Simulation summary

* Al7 As16 Cd1 Ga7 Pb1(100) [C2]: r2SCAN meta-GGA surface energy per unit area 0.8 J m-2
* o-zirconium(IV) nitride(100): r2SCAN meta-GGA (remark: perhaps lowered by a distortion) surface energy per unit area 1.6 J m-2
* Co1 La1 Si1(001) [P4/nmm]: r2SCAN meta-GGA surface energy per unit area 0.4 J m-2
* Al1 Co1 Si1(210) [F-43m], no spin: r2SCAN meta-GGA surface energy per unit area 1.9 J m-2
* Cd3Ga2Te2O12 [I41/acd], (101) surface: r2SCAN meta-GGA (remark: may be polar) surface energy per unit area 1.1 J m-2
* Ni(HNO3)(NO3)2 [Pc], (100) surface: r2SCAN+U+rVV10 surface energy per unit area 0.1 J m-2
* C2 K2 Pt1(11-20) [P-3m1]: r2SCAN meta-GGA surface energy per unit area 0.4 J m-2
* Ag1 Gd2 Rh1(001) [P4/mmm]: r2SCAN meta-GGA surface energy per unit area 1.1 J m-2
* Zr5AgIn3 [P63/mcm], (10-10) surface: r2SCAN meta-GGA surface energy per unit area 1.4 J m-2
* Ir2 S3 Si1(100) [Pc]: r2SCAN+rVV10 surface energy per unit area 1.3 J m-2
* Na1 Sb1 Se2(21-34) [R-3m]: r2SCAN+rVV10 surface energy per unit area 0.3 J m-2
* VMnP [Pnma], (112) surface: r2SCAN meta-GGA surface energy per unit area 1.8 J m-2
* N1 O1 Ti3(10-11) [R3c]: r2SCAN+rVV10 surface energy per unit area 2.5 J m-2
* O1 Ti2 W1(112) [P4/nmm]: r2SCAN meta-GGA (remark: perhaps lowered by a distortion) surface energy per unit area 2.5 J m-2
* In18GeSb6S35 [Pm], (111) surface: r2SCAN meta-GGA (remark: perhaps lowered by a distortion) surface energy per unit area 0.3 J m-2
* lanthanum monosilicide(010) [Cmcm]: r2SCAN+rVV10 surface energy per unit area 0.9 J m-2
* Br6 Ru1 Sc4(120) [Pbam]: r2SCAN+rVV10 (remark: may be polar) surface energy per unit area 0.2 J m-2
* DyAlO3 [Pnma], (001) surface: r2SCAN meta-GGA surface energy per unit area 1.9 J m-2
* Be2 Mg1 O8 P2(0001) [R3]: r2SCAN meta-GGA (remark: may be polar) surface energy per unit area 1.1 J m-2
* As2 Ni1 Rh1 Yb1(112) [P4/nmm], no spin: r2SCAN meta-GGA surface energy per unit area 1.0 J m-2
* silicon carbide(041) [Pbam]: r2SCAN meta-GGA surface energy per unit area 2.7 J m-2; vs expt.: SiC (phase not stated): mean surface energy 2.8 J/m² (ceramic)
* Cu4 Ni1 Sr1(201) [Cmmm], no spin: r2SCAN meta-GGA surface energy per unit area 1.2 J m-2
* Mn7Ni8Al5 [P4/mmm], (100) surface: r2SCAN meta-GGA surface energy per unit area 1.7 J m-2
* N1 O2 Ti6(10-10) [P-31m]: r2SCAN meta-GGA surface energy per unit area 2.1 J m-2
* WIr6 [P63/m], (12-30) surface: r2SCAN meta-GGA surface energy per unit area 2.8 J m-2
* scandium dichloride(0001) [P63/mmc]: r2SCAN+D4 surface energy per unit area 0.1 J m-2
* N33 Sc7 Ta1 Ti22 W3(100) [P1]: r2SCAN meta-GGA surface energy per unit area 1.7 J m-2
* Ag2 Al1 Te3(010) [Cc]: r2SCAN meta-GGA surface energy per unit area 0.2 J m-2
* lanthanum copper oxysulfide(102) [P4/nmm]: r2SCAN meta-GGA surface energy per unit area 0.7 J m-2
* RhSbSe [P213], (110) surface: r2SCAN meta-GGA surface energy per unit area 1.3 J m-2
* B2 Mo1 O6(001) [P21]: r2SCAN+U+rVV10 surface energy per unit area 0.3 J m-2
* Hg3 N12 Nb13(0001) [P-6m2]: r2SCAN meta-GGA surface energy per unit area 0.2 J m-2